Relaxed structures from a DFT study of W on C's site at the 90° Shockley partial in C (Fd-3m)

They can include metastable forms and reference structures, such as a clean host or a free molecule. Learned potentials proposed many of the starting structures, and made any amorphous part.

The defect in the dipole's cell (C575W, charge -2), relaxed in r2SCAN:
576
Lattice="12.3639 -12.4029 0.0097 13.8274 12.4029 -0.0127 0 0 10.0687" pbc="T T T"
C 12.921 -10.568 0.018
C 14.332 -10.035 0.019
C 9.901 -8.523 0.012
C 14.274 -8.491 0.013
C 11.355 -7.994 0.013
C 15.698 -7.959 0.01
C 6.917 -6.449 0.014
C 11.336 -6.439 0.011
C 15.687 -6.434 0.008
C 8.393 -5.918 0.005
C 12.796 -5.925 0.011
C 12.818 -4.38 0.01
C 17.149 -4.409 0.007
C 14.284 -3.872 0.009
C 18.597 -3.925 0.017
C 5.401 -3.841 0.004
C 9.897 -3.839 0.007
C 22.85 -2.45 0.002
C 18.642 -2.397 0.034
C 9.96 -2.287 0.01
C 14.353 -2.33 0.009
C 2.362 -1.81 0.017
C 11.477 -1.789 0.009
C 15.821 -1.829 0.007
C 15.94 -0.278 0.013
C 24.106 -0.293 0
C 2.198 -0.243 0.035
C 11.627 -0.245 0.02
C 0.713 0.265 0.02
C 4.98 0.32 0.047
C 13.11 0.26 0.009
C 22.331 1.744 0.001
C 13.251 1.806 0.009
C 17.644 1.768 -0.003
C 4.832 1.894 0.007
C 8.997 1.926 0.018
C 14.738 2.317 0.007
C 19.201 2.336 0.033
C 23.787 2.322 0.001
C 10.431 2.372 0.007
C 10.487 3.895 0.004
C 14.813 3.863 0.005
C 19.236 3.879 0.041
C 11.935 4.39 0.003
C 16.295 4.377 0.006
C 20.749 4.375 0.01
C 7.64 5.944 -0.006
C 11.959 5.919 0.001
C 16.315 5.932 0.004
C 9.084 6.427 0.005
C 13.403 6.439 0
C 17.784 6.46 0.005
C 9.085 7.933 0.015
C 13.387 7.979 -0.002
C 17.766 8.02 -0.001
C 10.516 8.443 -0.002
C 14.823 8.508 -0.001
C 14.76 10.054 -0.001
C 11.87 10.534 -0.005
C 20.089 -1.957 0.126
C 8.775 0.445 0.175
C 20.473 -0.529 0.666
C 7.273 0.458 0.843
C 6.945 1.943 1.139
C 7.662 -3.809 1.235
C 7.675 -2.231 1.205
C 21.94 -0.478 1.16
C 8.326 2.472 1.248
C 5.48 4.458 1.23
C 10.742 -10.591 1.269
C 12.169 -10.052 1.273
C 12.102 -8.505 1.271
C 16.423 -8.469 1.262
C 9.141 -8.026 1.27
C 13.54 -7.981 1.271
C 9.126 -6.448 1.266
C 13.522 -6.44 1.269
C 17.841 -6.441 1.254
C 19.285 -5.961 1.263
C 6.176 -5.925 1.273
C 10.599 -5.925 1.269
C 14.969 -5.924 1.267
C 19.294 -4.464 1.274
C 10.617 -4.365 1.269
C 14.991 -4.391 1.267
C 6.169 -4.339 1.262
C 20.733 -3.995 1.31
C 12.101 -3.86 1.27
C 16.443 -3.893 1.265
C 20.741 -2.512 1.348
C 16.502 -2.356 1.266
C 3.131 -2.315 1.276
C 12.169 -2.314 1.272
C 22.146 -1.983 1.273
C 17.951 -1.881 1.273
C 4.59 -1.756 1.284
C 13.657 -1.808 1.269
C 9.263 -1.74 1.251
C 13.78 -0.26 1.271
C 18.069 -0.323 1.253
C 4.437 -0.196 1.345
C 9.515 -0.191 1.313
C 15.257 0.243 1.264
C 24.756 0.24 1.257
C 2.893 0.295 1.306
C 10.971 0.28 1.286
C 19.893 1.715 1.326
C 11.101 1.828 1.27
C 15.43 1.792 1.268
C 2.711 1.857 1.27
C 21.521 2.211 1.267
C 12.564 2.327 1.268
C 16.955 2.297 1.268
C 4.099 2.405 1.26
C 21.486 3.822 1.261
C 12.636 3.868 1.264
C 17.018 3.857 1.27
C 8.347 3.956 1.256
C 9.787 4.418 1.26
C 14.101 4.381 1.263
C 18.512 4.383 1.286
C 9.804 5.925 1.263
C 14.126 5.926 1.261
C 18.523 5.949 1.273
C 11.243 6.429 1.261
C 15.585 6.448 1.261
C 11.234 7.95 1.26
C 15.566 8 1.259
C 12.656 8.486 1.258
C 17.02 8.536 1.259
C 12.601 10.027 1.254
C 14.009 10.566 1.257
C 13.864 12.139 1.261
C 19.532 0.135 1.533
C 7.37 -0.158 2.318
C 6.204 2.47 2.435
C 12.923 -10.568 2.533
C 14.334 -10.033 2.535
C 9.901 -8.53 2.527
C 14.274 -8.493 2.529
C 11.355 -7.996 2.528
C 15.698 -7.968 2.525
C 6.916 -6.458 2.528
C 11.335 -6.443 2.527
C 15.685 -6.442 2.524
C 8.389 -5.922 2.522
C 12.795 -5.926 2.527
C 17.122 -5.94 2.518
C 12.817 -4.381 2.527
C 17.136 -4.43 2.523
C 8.395 -4.337 2.513
C 18.576 -3.968 2.525
C 14.283 -3.874 2.526
C 5.433 -3.81 2.525
C 9.89 -3.836 2.527
C 18.592 -2.482 2.538
C 22.844 -2.431 2.53
C 9.943 -2.278 2.533
C 14.35 -2.332 2.525
C 5.391 -2.215 2.516
C 2.354 -1.812 2.53
C 11.468 -1.787 2.535
C 15.813 -1.835 2.523
C 7.021 -1.696 2.452
C 15.931 -0.283 2.517
C 24.058 -0.298 2.494
C 2.192 -0.242 2.541
C 17.391 0.185 2.496
C 22.534 0.177 2.456
C 0.717 0.265 2.526
C 13.106 0.26 2.539
C 17.647 1.745 2.542
C 13.25 1.806 2.529
C 22.338 1.75 2.501
C 4.807 1.943 2.527
C 8.965 1.875 2.517
C 10.416 2.348 2.524
C 14.738 2.317 2.526
C 23.793 2.316 2.51
C 10.479 3.882 2.52
C 14.813 3.864 2.523
C 6.201 3.964 2.471
C 7.632 4.449 2.507
C 11.931 4.382 2.521
C 16.297 4.377 2.524
C 20.751 4.352 2.525
C 7.64 5.946 2.517
C 11.957 5.914 2.519
C 16.317 5.936 2.521
C 9.088 6.42 2.526
C 13.402 6.436 2.518
C 17.791 6.469 2.523
C 9.088 7.918 2.538
C 13.387 7.977 2.516
C 17.776 8.038 2.518
C 10.513 8.447 2.525
C 14.822 8.507 2.516
C 14.758 10.052 2.514
C 11.863 10.536 2.511
C 19.976 -1.965 2.642
C 11.616 -0.245 2.552
C 8.822 0.316 2.554
C 19.242 2.247 2.575
C 19.254 3.831 2.55
C 5.03 0.447 2.699
C 19.619 -0.461 2.96
C 6.52 0.454 3.377
C 18.129 -0.45 3.639
C 21.966 -0.331 3.732
C 6.848 1.932 3.671
C 10.738 -10.593 3.785
C 12.167 -10.055 3.79
C 12.101 -8.507 3.789
C 16.421 -8.464 3.789
C 9.154 -8.011 3.787
C 13.539 -7.983 3.788
C 9.133 -6.443 3.782
C 13.521 -6.442 3.786
C 17.843 -6.442 3.773
C 19.286 -5.957 3.784
C 6.177 -5.933 3.786
C 10.603 -5.923 3.785
C 14.966 -5.929 3.784
C 19.294 -4.457 3.79
C 10.62 -4.365 3.784
C 14.987 -4.398 3.785
C 6.169 -4.345 3.78
C 20.734 -3.981 3.802
C 12.104 -3.861 3.786
C 16.434 -3.906 3.782
C 7.657 -3.812 3.771
C 20.722 -2.477 3.828
C 16.485 -2.381 3.784
C 3.121 -2.323 3.782
C 12.174 -2.316 3.788
C 7.667 -2.228 3.753
C 17.917 -1.939 3.772
C 22.101 -1.911 3.772
C 4.559 -1.757 3.78
C 13.662 -1.808 3.786
C 9.224 -1.741 3.811
C 13.795 -0.262 3.789
C 4.288 -0.189 3.842
C 15.278 0.243 3.779
C 24.743 0.24 3.76
C 2.844 0.29 3.808
C 10.921 0.286 3.822
C 20.123 1.726 3.842
C 11.091 1.828 3.79
C 15.435 1.791 3.784
C 2.706 1.861 3.788
C 12.561 2.325 3.785
C 16.954 2.292 3.783
C 21.581 2.285 3.79
C 4.098 2.42 3.787
C 8.29 2.39 3.759
C 21.52 3.847 3.78
C 8.329 3.916 3.766
C 12.635 3.867 3.781
C 17.02 3.85 3.782
C 9.779 4.394 3.775
C 14.1 4.38 3.78
C 18.519 4.361 3.789
C 5.483 4.453 3.752
C 9.801 5.906 3.777
C 14.125 5.924 3.777
C 18.527 5.94 3.78
C 11.242 6.419 3.776
C 15.583 6.447 3.777
C 11.235 7.943 3.774
C 15.565 7.998 3.774
C 12.656 8.485 3.773
C 17.015 8.534 3.773
C 12.602 10.03 3.769
C 14.011 10.567 3.772
C 13.865 12.138 3.766
C 9.368 -0.196 3.86
C 20.505 0.165 3.933
C 6.428 -0.176 4.832
C 9.905 -8.526 5.048
C 14.274 -8.492 5.048
C 11.357 -7.994 5.048
C 15.698 -7.96 5.044
C 6.918 -6.457 5.045
C 11.336 -6.44 5.045
C 15.687 -6.435 5.043
C 8.392 -5.924 5.038
C 12.796 -5.925 5.045
C 17.128 -5.931 5.036
C 12.818 -4.38 5.045
C 17.146 -4.414 5.041
C 8.4 -4.347 5.029
C 14.285 -3.872 5.044
C 18.592 -3.935 5.048
C 5.401 -3.84 5.037
C 9.896 -3.842 5.042
C 22.838 -2.434 5.025
C 5.343 -2.287 5.029
C 9.96 -2.288 5.045
C 14.354 -2.329 5.044
C 11.477 -1.79 5.045
C 15.825 -1.833 5.039
C 6.797 -1.721 4.963
C 15.983 -0.287 5.013
C 24.09 -0.293 5.018
C 17.519 0.193 4.986
C 22.634 0.177 4.993
C 13.112 0.259 5.043
C 17.685 1.745 5.017
C 13.251 1.805 5.043
C 22.362 1.75 5.045
C 4.832 1.893 5.042
C 14.74 2.315 5.04
C 23.801 2.323 5.041
C 6.206 2.449 4.968
C 10.43 2.371 5.042
C 19.26 3.829 5.041
C 10.487 3.893 5.038
C 14.813 3.862 5.038
C 6.196 3.953 5.001
C 7.631 4.438 5.022
C 11.935 4.388 5.038
C 16.296 4.374 5.037
C 20.753 4.354 5.038
C 7.64 5.938 5.027
C 11.959 5.917 5.035
C 16.315 5.932 5.035
C 9.089 6.411 5.03
C 13.403 6.438 5.035
C 17.784 6.463 5.033
C 9.09 7.906 5.033
C 13.388 7.979 5.032
C 17.765 8.022 5.03
C 10.512 8.444 5.022
C 14.824 8.508 5.033
C 14.761 10.055 5.033
C 11.864 10.536 5.021
C 12.921 -10.568 5.052
C 14.333 -10.035 5.053
C 18.63 -2.411 5.052
C 20.078 -1.967 5.097
C 2.362 -1.809 5.051
C 2.199 -0.243 5.068
C 11.627 -0.246 5.055
C 0.714 0.265 5.052
C 4.98 0.319 5.082
C 8.997 1.926 5.053
C 19.254 2.238 5.056
C 8.774 0.445 5.21
C 20.356 -0.472 5.277
C 7.272 0.458 5.878
C 7.675 -2.23 6.239
C 21.908 -0.471 6.158
C 6.945 1.943 6.174
C 10.744 -10.59 6.307
C 12.169 -10.052 6.31
C 12.103 -8.505 6.307
C 16.423 -8.469 6.297
C 9.143 -8.026 6.306
C 13.54 -7.981 6.306
C 9.127 -6.447 6.301
C 13.523 -6.439 6.304
C 17.841 -6.442 6.289
C 19.283 -5.963 6.297
C 6.177 -5.924 6.3
C 10.6 -5.924 6.304
C 14.97 -5.923 6.302
C 19.294 -4.467 6.302
C 10.618 -4.364 6.303
C 14.993 -4.389 6.302
C 6.17 -4.339 6.292
C 20.743 -4.024 6.299
C 12.103 -3.859 6.305
C 16.446 -3.891 6.3
C 7.662 -3.809 6.269
C 20.752 -2.569 6.302
C 16.509 -2.353 6.3
C 3.13 -2.315 6.31
C 12.172 -2.313 6.306
C 22.129 -1.969 6.277
C 17.96 -1.876 6.303
C 4.59 -1.756 6.318
C 13.663 -1.807 6.303
C 9.264 -1.739 6.286
C 13.796 -0.261 6.297
C 18.097 -0.32 6.282
C 9.516 -0.191 6.348
C 19.553 0.128 6.329
C 15.29 0.243 6.286
C 24.754 0.241 6.282
C 2.892 0.296 6.34
C 10.972 0.28 6.32
C 19.902 1.705 6.344
C 11.101 1.828 6.305
C 15.443 1.789 6.292
C 2.71 1.857 6.305
C 21.528 2.206 6.309
C 12.565 2.327 6.302
C 16.966 2.29 6.293
C 4.098 2.405 6.295
C 8.326 2.472 6.283
C 21.491 3.821 6.297
C 12.637 3.868 6.297
C 17.023 3.853 6.29
C 8.347 3.955 6.292
C 9.787 4.417 6.295
C 14.102 4.38 6.296
C 18.515 4.386 6.288
C 5.479 4.457 6.265
C 9.805 5.923 6.296
C 14.126 5.925 6.294
C 18.523 5.95 6.285
C 11.243 6.429 6.292
C 15.585 6.448 6.293
C 11.233 7.951 6.288
C 15.566 8 6.292
C 12.655 8.487 6.288
C 17.02 8.536 6.292
C 12.599 10.029 6.284
C 14.008 10.567 6.287
C 13.861 12.139 6.287
C 4.436 -0.196 6.379
C 20.113 -0.644 7.406
C 7.37 -0.158 7.353
C 8.397 -4.334 7.546
C 22.846 -2.435 7.549
C 5.391 -2.215 7.55
C 20.064 -2.049 7.527
C 7.021 -1.696 7.486
C 15.946 -0.28 7.543
C 24.064 -0.295 7.514
C 22.559 0.171 7.526
C 6.204 2.47 7.47
C 19.235 3.884 7.538
C 6.201 3.965 7.506
C 20.751 4.376 7.549
C 7.632 4.451 7.542
C 13.385 7.978 7.549
C 17.776 8.037 7.548
C 10.513 8.448 7.547
C 14.821 8.507 7.549
C 14.756 10.053 7.547
C 11.863 10.538 7.536
C 12.922 -10.567 7.568
C 14.333 -10.033 7.57
C 9.9 -8.526 7.564
C 14.274 -8.492 7.564
C 11.355 -7.994 7.563
C 15.699 -7.966 7.56
C 6.918 -6.45 7.558
C 11.337 -6.44 7.562
C 15.687 -6.44 7.559
C 8.392 -5.913 7.555
C 12.797 -5.925 7.562
C 17.125 -5.935 7.553
C 12.82 -4.379 7.562
C 17.143 -4.421 7.558
C 14.286 -3.871 7.561
C 18.581 -3.948 7.561
C 5.433 -3.811 7.557
C 9.892 -3.833 7.562
C 18.62 -2.447 7.56
C 9.945 -2.277 7.567
C 14.358 -2.329 7.56
C 2.353 -1.812 7.563
C 11.472 -1.786 7.569
C 15.827 -1.827 7.558
C 2.19 -0.243 7.574
C 11.622 -0.244 7.583
C 17.428 0.208 7.559
C 0.713 0.265 7.559
C 8.822 0.316 7.589
C 13.116 0.261 7.569
C 22.324 1.744 7.552
C 13.255 1.806 7.56
C 17.65 1.768 7.571
C 4.807 1.943 7.561
C 8.966 1.876 7.552
C 10.416 2.349 7.56
C 14.743 2.315 7.555
C 19.204 2.342 7.567
C 23.784 2.318 7.551
C 10.479 3.884 7.555
C 14.816 3.863 7.554
C 11.931 4.384 7.555
C 16.299 4.377 7.553
C 7.64 5.949 7.552
C 11.956 5.916 7.552
C 16.318 5.935 7.551
C 9.087 6.424 7.559
C 13.401 6.437 7.552
C 17.791 6.467 7.55
C 9.089 7.924 7.562
C 5.029 0.448 7.733
C 6.52 0.454 8.411
C 6.848 1.932 8.705
C 10.734 -10.594 8.821
C 12.164 -10.054 8.825
C 12.1 -8.506 8.823
C 16.422 -8.463 8.823
C 9.155 -7.992 8.821
C 13.538 -7.982 8.823
C 9.139 -6.432 8.817
C 13.522 -6.441 8.821
C 17.844 -6.437 8.808
C 6.176 -5.928 8.819
C 10.605 -5.915 8.819
C 14.968 -5.926 8.819
C 19.287 -5.948 8.818
C 10.623 -4.361 8.819
C 14.991 -4.394 8.819
C 19.297 -4.443 8.826
C 6.169 -4.343 8.814
C 20.736 -3.965 8.84
C 12.105 -3.858 8.82
C 16.44 -3.896 8.818
C 7.658 -3.81 8.805
C 20.752 -2.458 8.847
C 16.506 -2.369 8.82
C 3.12 -2.324 8.816
C 12.177 -2.314 8.821
C 7.667 -2.227 8.787
C 17.95 -1.883 8.824
C 22.147 -1.928 8.809
C 4.558 -1.758 8.814
C 13.665 -1.807 8.819
C 9.225 -1.74 8.845
C 18.032 -0.359 8.811
C 22.065 -0.408 8.792
C 13.798 -0.26 8.821
C 15.277 0.245 8.814
C 24.747 0.24 8.799
C 2.842 0.29 8.842
C 11.093 1.828 8.823
C 15.434 1.795 8.817
C 2.706 1.861 8.822
C 19.982 2.049 8.82
C 12.564 2.326 8.817
C 16.944 2.304 8.816
C 21.535 2.318 8.815
C 4.098 2.421 8.822
C 8.291 2.392 8.793
C 8.329 3.919 8.8
C 12.636 3.868 8.814
C 17.016 3.86 8.815
C 21.529 3.882 8.814
C 9.777 4.4 8.811
C 14.102 4.38 8.813
C 18.508 4.386 8.819
C 5.483 4.456 8.786
C 9.798 5.917 8.814
C 14.126 5.924 8.811
C 18.523 5.948 8.813
C 11.241 6.424 8.81
C 15.584 6.446 8.81
C 11.233 7.945 8.807
C 15.564 7.997 8.808
C 12.655 8.486 8.806
C 17.015 8.531 8.807
C 12.6 10.03 8.803
C 14.01 10.568 8.806
C 13.865 12.139 8.802
C 4.287 -0.189 8.876
C 9.37 -0.195 8.893
C 10.923 0.287 8.854
W 20.032 0.164 8.999
C 6.428 -0.176 9.865
C 6.797 -1.721 9.998
C 22.639 0.156 10.035
C 6.206 2.45 10.002
C 6.197 3.955 10.035
C 17.129 -5.928 10.07
C 8.401 -4.344 10.064
C 5.343 -2.287 10.063
C 17.43 0.208 10.055
C 7.631 4.442 10.056
